Calculated properties

Stillinger-Weber (force field) gives CdZnSSe (Pmc21) (+1.2% uniaxial strain along [010]) a total energy per atom referenced to zero strain of 0.992 meV atom⁻¹ and a σ (uniaxial, tension positive) of 1.130 GPa.

LDA predicts that orthorhombic Sn2PbSi (#25) (+0.75% biaxial strain in the (001) plane) has a total energy per atom referenced to zero strain of 0.863 meV atom⁻¹ and an average of the two in-plane principal stresses (tension taken as positive) of 0.594 GPa.

LDA gives tetragonal strontium titanium oxide (-3% biaxial strain in the (001) plane, other dimensions held) a total energy per atom referenced to zero strain of 32.11 meV atom⁻¹ and an average of the two in-plane principal stresses (tension taken as positive) of -16.00 GPa.

PET-MAD-S 1.6 (machine-learned potential) gives rhombohedral Nb3N2 (#166) (+1% biaxial strain in the (0001) plane) a total energy per atom referenced to zero strain of 1.637 meV atom⁻¹ and an average of the two in-plane principal stresses (tension taken as positive) of 2.167 GPa.

vdW-DF-cx gives Zn2STe (R3m) (+2.25% uniaxial strain along [0001]) a total energy per atom referenced to zero strain of 3.272 meV atom⁻¹ and a σ (uniaxial, tension positive) of 2.094 GPa.

PET-MAD-S 1.6 (machine-learned potential) predicts that CdZn3S3Se (Cm) (+0.8% biaxial strain in the (001) plane) has a total energy per atom referenced to zero strain of 0.857 meV atom⁻¹ and an average of the two in-plane principal stresses (tension taken as positive) of 0.768 GPa.

PBE+D4 predicts that a nanosheet of antimony tritelluride (-2% biaxial strain in its plane) has a total energy per atom referenced to zero strain of 6.590 meV atom⁻¹ and a mean normal membrane stress (tension positive) of -1.736 N/m.

PBE predicts that tetragonal ordered Sc0.25In0.25Al0.5N (#82) (+2% biaxial strain in the (001) plane) has a total energy per atom referenced to zero strain of 4.996 meV atom⁻¹ and an average of the two in-plane principal stresses (tension taken as positive) of 3.086 GPa.

PBE predicts that monoclinic ordered Sn0.5Si0.5O2 (#4) (-1.6% biaxial strain in the (100) plane) has a total energy per atom referenced to zero strain of 1.409 meV atom⁻¹ and an average of the two in-plane principal stresses (tension taken as positive) of -0.558 GPa.

SevenNet-0 (machine-learned potential) predicts that tetragonal LaCo2As2 (#139) (+1.5% biaxial strain in the (001) plane) has a total energy per atom referenced to zero strain of 1.640 meV atom⁻¹ and an average of the two in-plane principal stresses (tension taken as positive) of 1.186 GPa.

PET-MAD-S 1.6 (machine-learned potential) gives tetragonal ordered CdSe0.5Te0.5 (#115) (+3% biaxial strain in the (001) plane) a total energy per atom referenced to zero strain of 5.910 meV atom⁻¹ and an average of the two in-plane principal stresses (tension taken as positive) of 1.021 GPa.

PET-MAD-S 1.6 (machine-learned potential) gives GeSi2N4 (P21/m) (-1.6% biaxial strain in the (001) plane) a total energy per atom referenced to zero strain of 7.594 meV atom⁻¹ and an average of the two in-plane principal stresses (tension taken as positive) of -7.079 GPa.

PBE gives rhombohedral ordered Cs0.5Na0.5F (#166) (+1.5% biaxial strain in the (0001) plane) a total energy per atom referenced to zero strain of 1.016 meV atom⁻¹ and an average of the two in-plane principal stresses (tension taken as positive) of 0.736 GPa.

PET-OMAD-S (machine-learned potential) predicts that a nanosheet of Ge5SiP6 (+2.4% biaxial strain in its plane) has a total energy per atom referenced to zero strain of 10.06 meV atom⁻¹ and a mean normal membrane stress (tension positive) of 2.050 N/m.

PBE gives cubic CsRbZrCl6 (#216) (+1.6% uniaxial strain along [110]) a total energy per atom referenced to zero strain of 0.176 meV atom⁻¹ and a σ (uniaxial, tension positive) of 0.173 GPa.

LDA predicts that rhombohedral Li4AgF5 (#166) (+3% biaxial strain in the (0001) plane) has a total energy per atom referenced to zero strain of 7.728 meV atom⁻¹ and an average of the two in-plane principal stresses (tension taken as positive) of 4.497 GPa.

PBEsol+D3 gives tetragonal In2BAlN4 (#82) (+2% biaxial strain in the (001) plane) a total energy per atom referenced to zero strain of 6.326 meV atom⁻¹ and an average of the two in-plane principal stresses (tension taken as positive) of 4.360 GPa.

MEAM (force field) gives 21R-carborundum (+1.6% biaxial strain in the (10-10) plane, other dimensions held) a total energy per atom referenced to zero strain of 8.923 meV atom⁻¹ and an average of the two in-plane principal stresses (tension taken as positive) of 8.360 GPa.

LDA predicts that orthorhombic GeSi8C (#44) (+3.38% shear strain between [010] and [100]) has a total energy per atom referenced to zero strain of 3.254 meV atom⁻¹ and a τ_shear of 1.793 GPa.

rigid-ion Morse (force field) predicts that pyrophanite (MnTiO3) (R-3) (-4.5% biaxial strain in the (0001) plane) has a total energy per atom referenced to zero strain of 55.86 meV atom⁻¹ and an average of the two in-plane principal stresses (tension taken as positive) of -18.76 GPa.

PET-MAD-S 1.6 (machine-learned potential) gives rhombohedral B5AlN6 (#146) (+2% uniaxial strain along [0001], other dimensions held) a total energy per atom referenced to zero strain of 5.600 meV atom⁻¹ and a σ (uniaxial, tension positive) of 13.33 GPa.

PET-OMAD-S+D3(BJ) (machine-learned potential) predicts that Janus SnSSe (P3m1) (+1% biaxial strain in the (0001) plane) has a total energy per atom referenced to zero strain of 1.594 meV atom⁻¹ and an average of the two in-plane principal stresses (tension taken as positive) of 1.107 GPa.

PET-OMat-S (machine-learned potential) gives beta-iron monoboride (#62) (-2.25% biaxial strain in the (001) plane, other dimensions held) a total energy per atom referenced to zero strain of 15.72 meV atom⁻¹ and an average of the two in-plane principal stresses (tension taken as positive) of -14.91 GPa.

SevenNet-0+D3(BJ) (machine-learned potential) gives trigonal ordered Mg0.25Cd0.25Zn0.5O (#156) (+0.75% uniaxial strain along [11-20]) a total energy per atom referenced to zero strain of 0.205 meV atom⁻¹ and a σ (uniaxial, tension positive) of 0.661 GPa.

PBEsol gives rhombohedral ordered Cd0.4Hg0.4Zn0.2Te (#160) (-0.75% biaxial strain in the (0001) plane) a total energy per atom referenced to zero strain of 0.788 meV atom⁻¹ and an average of the two in-plane principal stresses (tension taken as positive) of -0.527 GPa.

GFN1-xTB (tight binding) predicts that a nanosheet of TiSSe (+2% biaxial strain in its plane) has a total energy per atom referenced to zero strain of 3.923 meV atom⁻¹ and a mean normal membrane stress (tension positive) of 0.901 N/m.

PET-OMat-S (machine-learned potential) gives rhombohedral ordered Sn0.25Si0.25Ge0.5 (#160) (+0.5% biaxial strain in the (10-10) plane) a total energy per atom referenced to zero strain of 0.421 meV atom⁻¹ and an average of the two in-plane principal stresses (tension taken as positive) of 0.551 GPa.

MACE-MPA-0 (machine-learned potential) predicts that orthorhombic ordered Hf0.75Ti0.25N (#65) (-1% biaxial strain in the (100) plane) has a total energy per atom referenced to zero strain of 3.441 meV atom⁻¹ and an average of the two in-plane principal stresses (tension taken as positive) of -4.980 GPa.

CHGNet 0.3.0 (machine-learned potential) predicts that Ni3O4 spinel (+2.4% shear strain between [001] and [110]) has a total energy per atom referenced to zero strain of -1.031 meV atom⁻¹ and a τ_shear of 1.012 GPa.

CHGNet 0.3.0 (machine-learned potential) gives trigonal HfZr2N3 (#164) (+1.5% uniaxial strain along [0001]) a total energy per atom referenced to zero strain of 1.023 meV atom⁻¹ and a σ (uniaxial, tension positive) of 1.730 GPa.

SevenNet-0 (machine-learned potential) predicts that orthorhombic Pb3CdS4 (#47) (+1% biaxial strain in the (001) plane) has a total energy per atom referenced to zero strain of 1.406 meV atom⁻¹ and an average of the two in-plane principal stresses (tension taken as positive) of 0.875 GPa.

SCAN predicts that LiCl (P63mc) (-2.4% biaxial strain in the (0001) plane, other dimensions held) has a total energy per atom referenced to zero strain of 5.851 meV atom⁻¹ and an average of the two in-plane principal stresses (tension taken as positive) of -1.641 GPa.